Crystal	Space group	System	Theory	Remark	Result
luzonite Ga₀.₇₅Al₀.₂₅As	P4̄3m, cubic	substitutional C on the Al site, alloy with an ordered atomic arrangement	HSE06 hybrid DFT	a charge may not be stable; this method missed its lab check on levels	emission FWHM at 300 K for hole capture in charge state 0 0.23 eV
amorphous Ga-Zn oxide (Ga:Zn = 1:5)	-	Zn atom (bonded to 4 O and 1 H; to 4 O without the defect; 1.76 Å from the defect) at an O vacancy with one H 2.3 Å away (charge -1; as H on metal; the missing O was bonded to 2 Ga and 1 Zn; the metals nearest to the vacant site are Ga at 1.6 Å, Ga at 1.8 Å, Zn at 2.5 Å, Zn at 2.9 Å and Zn at 3.3 Å)	LAK on r2SCAN geometries	such values missed their lab check; a learned potential made the glass; metals trap two of the electrons, and in HSE06 such forms are almost never as stable as charge +1; the sign means little, as η is near 1	C_Q (e²qQ/h) of ⁶⁷Zn 15.7 MHz
B1 MgO	-	substitutional Cu on the Mg site, total magnetic moment 1 μB for q = 0 and 0 μB for q = -1	HSE06 hybrid DFT	such values missed their lab check	lattice relaxation energy in charge state 0, starting from the relaxed structure of charge state -1 1.38 eV; Huang–Rhys factor in charge state 0, starting from the geometry of charge state -1 20; effective vibrational energy ħΩ of the charge 0 state along the 0/-1 configuration coordinate 63 meV; lattice relaxation energy in charge state -1, starting from the relaxed structure of charge state 0 1.43 eV; Huang–Rhys factor in charge state -1, starting from the geometry of charge state 0 21; effective vibrational energy ħΩ of the charge -1 state along the 0/-1 configuration coordinate 63 meV
one I atom replacing one Sc atom 4.8 Å under the Sc-terminated (010) face of ScSi	-	axis convention c < a < b	rev-vdW-DF2	run without spin, though it may be magnetic; metastable, as a structure with a displaced host atom lies lower	height of I relative to the top atomic plane of the clean surface -4.03 angstrom; off-center displacement of I 0.80 angstrom; I–Si NN distance 2.61 angstrom; I–Sc NN distance 3.01 angstrom; Bader net atomic charge Q(I) -0.64 e; maximum atomic displacement d_max in the host 0.66 angstrom
the reaction SiH4* → SiH3* + H* on Si-terminated PtSi(011) (axes b < a < c) precovered with 17.7 Pt per nm²	-	1.58 nm² cell	harmonic transition-state theory on r2SCAN+rVV10//rev-vdW-DF2	the same calculation in rev-vdW-DF2 missed its lab check on clean surfaces' barriers; the saddle has no imaginary mode on a rigid slab	base-10 logarithm of the reactive sticking coefficient at 300 °C -0.2
a shorted capacitor of wurtzite ZnO (0001) between IrAl(110) electrodes	-	8 cation planes thick, CsCl-type IrAl strained to fit the film, abrupt single-domain model	LDA on r2SCAN+rVV10 geometries	not checked against measurements; the electrode is strained by up to 6.5%; an electrode reconstructed; a band edge is near the Fermi level in r2SCAN+rVV10, so carriers may spill into the film	out-of-plane electric field E_z inside the film (negative if antiparallel to P) 1.6 MV/cm
Sn6 cluster on Pt(111)	-	lowest-energy 2D structure, lying flat	r2SCAN+rVV10	-	smallest Sn-Sn separation within the cluster 3.17 angstrom; shortest distance to a surface Pt atom 2.57 angstrom; total Bader charge of the cluster 3.80 e; cluster net spin magnetic moment from Hirshfeld analysis 0.0 Bohr magnetons; E_adh (vs. isolated cluster at its as-adsorbed geometry, positive if bound) 19.40 eV
m-ZrO₂	-	substitutional Ga on the Zr site adjacent to substitutional Sc on the Zr site, charge -1, spin 1/2, about C1 symmetry, nucleus: Zr with 7 O at 2.05 to 2.29 Å, 4.75 Å from the atom with the most spin	r2SCAN on HSE06 geometries	this charge is never the stable one; the isotropic part is numerically unsure by about 3 MHz; the isotropic part lacks core polarization; in a test radical the isotropic part was over 25% off the all-electron value	isotropic ⁹¹Zr HFCC -0.59 MHz
(110) MgF₂	-	ligand transfer F* + SiCl4 → Cl* + SiFCl3, which hands Cl to a top Mg atom (originally bonded to 5 F), simulation cell with a 1.58 nm² cross-section parallel to the surface	HSE06-D3(BJ)//r2SCAN+rVV10	not checked against measurements	energy of adsorption before the reaction step (negative if bound) -0.81 eV; reaction energy with products still adsorbed, relative to the separated reactants -0.47 eV
elementary step SiH₂OCH(CH₃)₂* → CH₃CH(CH₃)O* + SiH₂* on Ti₅Si₃(0001) with mixed Si/Ti termination	-	-	rev-vdW-DF2	not checked against measurements; the program warned about an electronic state	reaction energy E_rxn, non-interacting separate adsorbates -0.92 eV
near-interface oxygen vacancy in the a-Al₂O₃/ZnO(112̄0) stack	-	2.3 Å into the ZnO from interface 1, total charge +2, reaction: H in the O vacancy + H on a nearby anion → the vacancy + H2	r2SCAN meta-GGA	one path at one site in one model; the H2 is bound to the site; not checked against measurements	forward barrier height 1.09 eV
Ru(0001) (clean)	-	band of the in-plane vibration of H bonded to three Ru (the lower in wavenumber of 2 such; 3 modes per cell) at the reacting site before the step SiH2* → SiH* + H* (earlier: SiH4 dissociates at its bond to H, then the fragment gives H to the face), cell covering 1.0 square nanometres	DFT (PBEsol)	not checked against measurements; one H had left the Si atom beforehand, which the equation doesn't show	infrared band strength per cell for out-of-plane polarisation 0.0 km/mol
4H-SiC	-	substitutional Ga on the Si site adjacent to substitutional vanadium on the Si site, 4H polytype, charge -1, spin 1/2, on the hexagonal site of Si and the quasi-cubic site of Si, about Cs symmetry, nucleus: Ga with 4 C at 1.99 to 2.02 Å, part of the defect, 3.08 Å from the atom with the most spin	PBEsol on HSE06 geometries	rough, as it's sensitive to the k-mesh; the isotropic part lacks core polarization	A_iso(⁶⁹Ga) 1.08 MHz; axial hyperfine coupling constant b of ⁶⁹Ga (with A∥ = a + 2b) -2.12 MHz
RuAl(110) with 4.0 chlorine atoms per square nanometre on the terrace	-	etch step *RuCl2 + *Cl → RuCl3(g) (the Ru is an adatom, and takes Cl from the terrace), simulation cell with a 1.00 nm² cross-section parallel to the surface	RPBE//r2SCAN+rVV10	not checked against measurements; its electronic state is in doubt; r2SCAN+rVV10's magnetism here may be an artefact; the open-shell product is less sure	highest overall barrier between any state and a later state, with the desorption step counted 3.29 eV
reaction Al(C2H5)3Cl* + TiCpCl2* → Ti(C2H5)CpCl2* + Al(C2H5)2Cl* on Al-terminated Al3Ti(110)	-	-	harmonic transition-state theory on optB88-vdW//rev-vdW-DF2	the same calculation in rev-vdW-DF2 missed its lab check on barriers; a bond is so stretched that an adsorbate may be little more than its pieces; only an estimate, as no saddle converged	log10 of the reverse rate coefficient in s⁻¹ per surface site at 300 °C, for unit coverages of the reacting species 1.8
interstitial B inside the layer in free-standing monolayer 1T-SnS2	-	-	HSE06 hybrid DFT	such sites, shapes and spins missed their lab check	overall spin moment when the charge is +2 1 Bohr magnetons; d_min(B–S) in charge state +2 1.88 angstrom; atomic charge of B by Bader partitioning, total charge +2 1.29 e; overall spin moment when the charge is +1 0.0 Bohr magnetons; d_min(B–S) in charge state +1 1.93 angstrom; atomic charge of B by Bader partitioning, total charge +1 1.03 e
pristine Al(110) after an uptake of 8.9 Br atoms nm⁻²	-	recoil ejection of Br from the surface, single trajectory, topmost Br bonded to 1 surface Al atom and given 2.707 eV of kinetic energy along the outward normal, 0.90 nm² supercell, T = 0 K	r2SCAN molecular dynamics	-	net potential-energy increase ΔE_p after 22.74 fs 0.39 eV; net potential-energy increase ΔE_p after 46.12 fs 0.81 eV; net potential-energy increase ΔE_p after 81.18 fs 1.42 eV; net potential-energy increase ΔE_p after 357.78 fs 1.31 eV
β-Ga2O3	C2/m	C on O's site next to Fe on Ga's site, in its lowest form at each charge	HSE06 hybrid DFT	the supercell may bias an open shell's anisotropy; not checked against measurements	lowest of the three principal elastic dipole components, charge -1, Fermi level pinned to the VBM (positive = lattice dilation) 4.1 eV; middle of the three eigenvalues of the elastic dipole P, charge state q = -1, Fermi level pinned at the VBM, P > 0 for expansion 8.7 eV; largest principal elastic dipole component, q = -1, Fermi level referenced to and set at the VBM (positive sign for lattice dilation) 10.8 eV
α-quartz SiO₂(0001) with a silanol number of 9.7 OH/nm² (all geminal)	-	etch step (*O)SiF3 + ClF3(g) → *OClF2 + SiF4(g) (ClF3 breaking the last Si-O back bond; once the site has reacted with 1 HF), computational cell spanning 1.44 nm² in the surface plane	transition-state theory on HSE06-D3(BJ)//r2SCAN+rVV10 with a ωB97M-V cluster correction	r2SCAN+rVV10 missed its lab check on barriers; a lower path may exist	log10 of the rate of passage through the TS in s⁻¹ per free site from the gas-phase reactant at 1 Torr and 25 °C -20.1; log10 of the rate of passage through the TS in s⁻¹ per free site from the gas-phase reactant at 1 Torr and 250 °C -11.6; log10 of the rate of passage through the TS in s⁻¹ per free site from the gas-phase reactant at 1 Torr and 600 °C -7.0; log10 k (k in s⁻¹, reaction from the adsorbed state, 25 °C) -13.4; log10 k (k in s⁻¹, reaction from the adsorbed state, 250 °C) -3.2; log10 k (k in s⁻¹, reaction from the adsorbed state, 600 °C) 2.2
amorphous indium gallium zinc oxide (In:Ga:Zn = 3:2:1 in atomic ratio) with interstitial hydrogen	-	independent structural model 1 with 174 atoms	r2SCAN + transition-state theory	a learned potential made the glass; not checked against measurements	kinetic isotope effect for diffusion, D_H/D_D, at 100 °C 3.4
BN	-	recoiling B atom, hexagonal BN structure, atom with 3 N neighbours, 192 atoms at 0 K, lattice from r2SCAN+rVV10, recoil direction [-1 0.31 0.69 0.57] (47° from a bond), passing 0.8 Å from the N atom 4.0 Å along the path, one run with a 42.8 eV recoil	r2SCAN meta-GGA	not checked against measurements	maximum potential energy along the trajectory relative to the perfect crystal 34.73 eV
an extra Pd atom in amorphous Si3N4	-	charge 0, mean over cells' lowest sites	DD-PBE0 on r2SCAN geometries	not checked against measurements; a learned potential made the glass; the guest binds to a flaw of the glass in some cells; the glass settled further in some cells	formation energy with μ_Pd set to the energy of an isolated Pd atom -2.10 eV
Cu₂O	Pn3̄m, cubic	substitutional Na on the Cu site adjacent to substitutional Na on the Cu site, charge state 0	r2SCAN meta-GGA	such values missed their lab check, which had only other elements	initial-state Cu 2p core-level binding-energy shift relative to the perfect crystal, averaged over 2 atoms 2.9 Å from the defect center -0.03 eV; Cu 2p XPS binding energy shift from the pristine host (initial-state approximation, one atom 3.0 Å away from the defect center) -0.09 eV; Cu 2p XPS binding energy shift from the pristine host (initial-state approximation, one atom 3.5 Å away from the defect center) 0.00 eV; Cu 2p XPS binding energy shift from the pristine host (initial-state approximation, one atom 3.6 Å away from the defect center) 0.01 eV; Cu 2p XPS binding energy shift from the pristine host (initial-state approximation, one atom 3.7 Å away from the defect center) -0.01 eV; Cu 2p XPS binding energy shift from the pristine host (initial-state approximation, one atom 3.8 Å away from the defect center) -0.02 eV
clean Si(001)-2×1 with rebonded SB steps	-	reaction Ge2H6(g) → Ge2H5* + H* (dissociative adsorption) at the two atoms of the upper terrace's last dimer (bare Si and bare Si), 4.73 nm² cell	transition-state theory on HSE06-D3(BJ)//r2SCAN+rVV10	r2SCAN+rVV10 missed its lab check on barriers; the steps were kept buckled, though a level form with spins is lower in some methods	log rate (base 10, s⁻¹ per free site) with the gas at 1 Torr as the initial state, at 400 °C 4.3; log rate (base 10, s⁻¹ per free site) with the gas at 1 Torr as the initial state, at 600 °C 3.7; log rate (base 10, s⁻¹ per free site) with the gas at 1 Torr as the initial state, at 800 °C 3.3; log rate (base 10, s⁻¹ per free site) with the gas at 1 Torr as the initial state, at 1000 °C 3.1; log10 of the surface reaction rate constant in s⁻¹, starting from the adsorbed state, at 400 °C 8.3; log10 of the surface reaction rate constant in s⁻¹, starting from the adsorbed state, at 600 °C 9.2
a single In adatom at a B step (with a triangular microfacet) of Rh(111)	-	-	transition-state theory on r2SCAN+rVV10 with PBEsol's prefactor	this method missed its lab check on barriers; the slab's magnetism may be an artefact	hopping rate per path for step descent at 25 °C 440000 s⁻¹; hopping rate per path for step descent at 100 °C 8.5e+06 s⁻¹; hopping rate per path for step descent at 250 °C 2.5e+08 s⁻¹; hopping rate per path for step descent at 400 °C 1.6e+09 s⁻¹
an As dangling bond (backed by one As, one Ga and one In) near the interface of Al2O3 on As-terminated In0.5Ga0.5As(001)	-	1.4 Å into the In0.5Ga0.5As from interface 2, the lower As-terminated (001) face of In0.5Ga0.5As against Al2O3, total charge 0, reaction: As-H + H′2 → As-H′ + HH′	HSE06 hybrid DFT	one path at one site in one model; an end point may not be fully relaxed; not checked against measurements	final-state energy relative to the isolated neutral passivated site and gas-phase H₂ 0.21 eV
intermediate of the gas-phase reaction WF₆ + Si(NH₂)(OSiH₃)₃ -> W(NH₂)F₅ + SiF(OSiH₃)₃	-	singlet, with both the old and the new bonds; second reactant: a molecular model of an amino group on oxide; surface modeled: silicon oxynitride	PBE0-D3(BJ)//ωB97X-D3(BJ)	not checked against measurements	ΔH_298 with respect to the isolated reactants 30.7 kJ mol⁻¹
sulfur vacancy with added NH near the interface of amorphous HfO₂ on monolayer WS₂	-	distance to interface 1 = 1.5 Å, in 1L-WS₂	HISS	one site in one model; the passivant doesn't stay bonded at the defect; includes a wider rearrangement of the stack; not checked against measurements	passivation reaction energy (negative if exothermic) exchanging atoms with N2 molecules and H2 molecules (Fermi level at mid-gap of monolayer WS2) -3.44 eV; passivation reaction energy (negative if exothermic) from NH3, releasing H2 (Fermi level at mid-gap of monolayer WS2) -2.21 eV
the aqueous cleavage of the Si-O bond of Si(OSiH3)(CH3)2-OSiH3 (a cluster model of a low-k organosilicate) by HF with HCl	-	3 further explicit waters, etchant at 1 mol/L, its parts already together, associative path	ωB97M-V/C-PCM//B3LYP-D4	this method missed its lab check; in ωB97M-V/SMD it lies below a neighboring minimum, so is no barrier from that side	G_rel(TS2) at 25 °C (Si–O bond rupture, isolated reactants = 0) 66.8 kJ mol⁻¹
O vacancy with added F near the amorphous Hf₀.₅Zr₀.₅O₂/amorphous SiO₂ interface	-	at a depth of 1.2 Å in amorphous Hf₀.₅Zr₀.₅O₂ from interface 1	HISS	one site in one model; a nearby site is lower; a lower state of another sort isn't counted; a lower structure may be missing; not checked against measurements	detachment energy of fluorine as a free atom when the Fermi level lies at the valence band edge of amorphous Hf₀.₅Zr₀.₅O₂ 2.38 eV; energy gain on capture of a free F atom (positive if bound), Fermi level at the centre of the a-Hf₀.₅Zr₀.₅O₂ gap 5.43 eV
a free-standing (111) film of 6 cation layers cut from polar orthorhombic (Pca21) Hf0.5Zr0.5O2	-	polar axis c, Hf and Zr in alternate planes, 1×2 cell, with 2 × (OH⁻ added on the positive face and H⁺ added on the negative face), doped with 1 Si for Hf per 91 Å² cell, dopants in the outermost cation layer at the polarization's positive face	PBEsol on r2SCAN+rVV10 geometries	not checked against measurements; includes a lasting rearrangement of the host; sensitive to the arrangement of H	doping-induced change in the vacuum level difference (positive polar surface minus negative polar surface) -0.07 eV
single Al adatom on Cu(110) with both in-plane lattice constants reduced by 3%	-	-	r2SCAN+rVV10	not checked against measurements; the adatom is metastable, as it's lower once it enters or rearranges the surface	adatom migration barrier for hopping in the most favourable direction 0.148 eV; activation energy for adatom hopping in the second easiest direction 1.240 eV; surface exchange barrier 0.148 eV